First-principles data

crystal; symmetry; method; result
B₂CO; Amm2, orthorhombic; HSE; calculated minimum vertical gap between the valence and conduction bands 5.22 eV
PbTiSe₃; Pnma, orthorhombic; r2SCAN+rVV10; calculated minimum vertical gap between the valence and conduction bands 0.31 eV
BiMnSiO5; C2/c; HSE; "calculated minimum vertical gap between the valence and conduction bands 3.73 eV; calculated energy gap including spin-orbit interaction 3.71 eV"
Au₂AlP₃S₁₂; P4̄2m, tetragonal; rev-vdW-DF2; calculated minimum vertical gap between the valence and conduction bands 1.26 eV
CuV₂S₄; F4̄3m, cubic; r²SCAN; calculated minimum vertical gap between the valence and conduction bands 0.20 eV
Fe2(P2O7)Cl2; C2; r²SCAN; calculated minimum vertical gap between the valence and conduction bands 2.19 eV
Fe₂O₃·2H₂O; C2, monoclinic; r2SCAN+U+rVV10; calculated minimum vertical gap between the valence and conduction bands 3.53 eV
Sr₂MnO₃; Pnma, orthorhombic; HSE; calculated minimum vertical gap between the valence and conduction bands 3.34 eV
KYP2O7; P21/c; HSE; calculated minimum vertical gap between the valence and conduction bands 7.06 eV
Ni₂MnGeO₆; P1, triclinic; r2SCAN+U; calculated minimum vertical gap between the valence and conduction bands 0.68 eV
ZnBeWMoN4; P3m1; HSE; calculated minimum vertical gap between the valence and conduction bands 1.32 eV
molybdenum(V) oxide; C2/c, monoclinic; r2SCAN+U; calculated minimum vertical gap between the valence and conduction bands 1.39 eV